Task: estimate the r2SCAN+rVV10 result for initially bare NiAl(110), after adsorbing 13.0 S per nm² (0.92 nm² cell) (remark: a rebuilt layer, which a real surface needn't reach; from a provisional projection; r2SCAN+rVV10's magnetism here may be an artefact).
Answer: pre-modification mean ICOHP of the back bonds to Ni that survive, at surface Al that becomes bonded to 1 added S -1.34 eV and ICOHP_avg,after of retained Al–Ni back bonds for surface Al coordinated by 1 added S -1.42 eV